Computed values

| crystal | system | functional | remark | result |
|---|---|---|---|---|
| clean α-Al$_{2}$O$_{3}$(0001) surface | C atom (bonded to H and 2 C; one of 4 alike) of intact adsorbed benzotriazole, surface coverage 0.73 nm⁻² | HSE06 ΔSCF on r2SCAN+rVV10 geometries | its lab check passed, but had no case like this; less sure, as electrons probably drifted into a level that the hole pulls down | core-level C 1s binding energy (from the vacuum level of the adsorbate-free surface, calibrated to one measured line) 290.30 eV |
| hydroxylated monoclinic HfO2(001), with 7.6 bridging OH per nm² | C atom (in C2H3O2; bonded to 2 O and C) of reacted acetic acid (split into C2H3O2 (on Hf) and H (on O)), coverage 0.95 per nm² | HSE06 ΔSCF on r2SCAN+rVV10 geometries | its lab check passed, but had no case like this; other products may be lower; less sure, as electrons probably drifted into a level that the hole pulls down | core-level C 1s binding energy (from the vacuum level of the adsorbate-free surface, calibrated to one measured line) 293.88 eV |
| Si(110), with one H on each top Si atom | C atom (in C5H9O2; bonded to 2 C and O) of reacted acetylacetone (enol) (turned into C5H9O2 (with H from the slab, on Si)), coverage 0.80 per nm² | HSE06 ΔSCF on r2SCAN+rVV10 geometries | other products may be lower | core-level C 1s binding energy (from the vacuum level of the adsorbate-free surface, calibrated to one measured line) 291.06 eV |
| bare Ru(0001) | C atom (in C10H9Ru; bonded to H, 2 C and Ru; one of 7 alike) of the adsorbed product of the step RuCp2 → C10H9Ru* + H* (RuCp2 dissociates at a C-H bond of a ring), coverage 0.99 per nm² | r2SCAN ΔSCF on r2SCAN+rVV10 geometries | its lab check passed, but had no case like this; the product may have lower forms; the hole is probably overscreened in this small cell; a charge-transfer final state, so the main line may lie higher | core-level C 1s binding energy (from the Fermi level, calibrated to one measured line) 284.88 eV |
| pristine Mo(110) | C atom (bonded to H, O and 2 C) of intact adsorbed AlMe2(OiPr), surface coverage 0.89 nm⁻² | PBEsol ΔSCF on r2SCAN+rVV10 geometries | its lab check passed, but had no case like this; at best metastable, as a reacted form is lower | core-level C 1s binding energy (from the Fermi level, calibrated to one measured line) 286.29 eV |
| silanol-terminated SiO$_{2}$ (α-cristobalite, (101) face) with 4.9 single ≡Si–OH sites per nm² | C atom (in C7H10HfN; bonded to 3 H and N) of the adsorbed product of the step O-Hf(C5H5)(NMe2)2* → O-Hf(C5H5)(NMeCH2)* + HNMe2 (earlier: HfCp(NMe2)3 binds at O-H and loses NMe2 as HNMe2), surface coverage 0.61 nm⁻² | PBEsol ΔSCF on r2SCAN+rVV10 geometries | its lab check passed, but had no case like this; the product may have lower forms | core-level C 1s binding energy (from the vacuum level of the adsorbate-free surface, calibrated to one measured line) 290.38 eV |
| bare β-Si3N4(0001) | C atom (bonded to 3 H and C; C-C 1.52 Å) of intact adsorbed acetylacetone (enol), coverage 0.67 per nm² | r2SCAN ΔSCF on r2SCAN+rVV10 geometries | its lab check passed, but had no case like this; the surface is metastable, as it has a lower form; at best metastable, as a reacted form is lower | core-level C 1s binding energy (from the vacuum level of the adsorbate-free surface, calibrated to one measured line) 290.74 eV |
| bare amorphous InGaZnO4 | C atom (bonded to 2 C and N) of intact adsorbed aniline, coverage 0.86 per nm² | r2SCAN ΔSCF on r2SCAN+rVV10 geometries | its lab check passed, but had no case like this; one small patch, and a learned potential made the glass | core-level C 1s binding energy (from the vacuum level of the adsorbate-free surface, calibrated to one measured line) 292.10 eV |
| gaseous trimethylgallium (GaMe3) | C atom (bonded to 3 H and Ga; one of 3 alike), isolated molecule | r2SCAN ΔSCF on r2SCAN+rVV10 geometries | its lab check passed, but lacked some of these elements | core-level C 1s binding energy (from the vacuum level, calibrated to one measured line) 289.58 eV; core-level C 1s binding-energy shift (relative to C bonded to 4 H in gaseous CH4) -1.26 eV; initial-state part of the C 1s shift (relative to C bonded to 4 H in gaseous CH4) -0.19 eV; final-state (screening) part of the C 1s shift (relative to C bonded to 4 H in gaseous CH4) -1.07 eV |
| bare RuAl(110) | C atom (in C6H18N3Si; bonded to 3 H and N; one of 6 alike) of reacted SiH(NMe2)3 (split into C6H18N3Si (on Ru) and H (on Ru)), coverage 1.00 per nm² | r2SCAN ΔSCF on r2SCAN+rVV10 geometries | its lab check passed, but had no case like this; other products may be lower; the hole is probably overscreened in this small cell; a charge-transfer final state, so the main line may lie higher | core-level C 1s binding energy (from the Fermi level, calibrated to one measured line) 285.86 eV |
| Ir(111), with a quarter layer of O in fcc hollows (2×2) | C atom (bonded to 3 C and Ir) of intact adsorbed (1,3-cyclohexadiene)(methylcyclopentadienyl)iridium, coverage 0.98 per nm² | r2SCAN ΔSCF on r2SCAN+rVV10 geometries | its lab check passed, but had no case like this | core-level C 1s binding energy (from the Fermi level, calibrated to one measured line) 285.31 eV |
| gaseous (diisopropylamino)silane (SiH3(NiPr2)) | C atom (bonded to 3 H and C; one of 4 alike), isolated molecule | RPBE ΔSCF on r2SCAN+rVV10 geometries | - | core-level C 1s binding energy (from the vacuum level, calibrated to one measured line) 290.28 eV; core-level C 1s binding-energy shift (relative to C bonded to 4 H in gaseous CH4) -0.56 eV |
| gaseous bis(1-dimethylamino-2-methyl-2-propoxo)germanium (Ge(dmamp)2) | C atom (bonded to 3 H and N; the higher in binding energy of 2 such; one of 2 alike), isolated-molecule calculation | r2SCAN ΔSCF on r2SCAN+rVV10 geometries | - | core-level C 1s binding energy (from the vacuum level, calibrated to one measured line) 291.12 eV; core-level C 1s binding-energy shift (relative to C bonded to 4 H in gaseous CH4) 0.28 eV; initial-state part of the C 1s shift (relative to C bonded to 4 H in gaseous CH4) 1.18 eV; final-state (screening) part of the C 1s shift (relative to C bonded to 4 H in gaseous CH4) -0.90 eV |
| gaseous bis(cyclopentadienyl)dimethyltitanium (TiCp2Me2) | C atom (bonded to H, 2 C and Ti; one of 10 alike), isolated-molecule calculation | HSE06 ΔSCF on r2SCAN+rVV10 geometries | - | core-level C 1s binding energy (from the vacuum level, calibrated to one measured line) 290.11 eV; core-level C 1s binding-energy shift (relative to C bonded to 4 H in gaseous CH4) -0.73 eV |
| clean CoSi$_{2}$(111) surface with Si–Co–Si trilayer termination | C atom (bonded to 3 H and C; C-C 1.54 Å) of intact adsorbed AlEt3, surface coverage 0.91 nm⁻² | PBEsol ΔSCF on r2SCAN+rVV10 geometries | its lab check passed, but had no case like this; at best metastable, as a reacted form is lower | core-level C 1s binding energy (from the Fermi level, calibrated to one measured line) 284.23 eV |
| bare NiSi(010), in the setting Pnma, whose b is the shortest axis | C atom (bonded to 3 F and C; one of 2 alike) of intact adsorbed hexafluoroacetylacetone (enol), coverage 0.89 per nm² | RPBE ΔSCF on r2SCAN+rVV10 geometries | its lab check passed, but had no case like this; the thin slab distorts; the surface is metastable, as it has a lower form | core-level C 1s binding energy (from the Fermi level, calibrated to one measured line) 291.59 eV |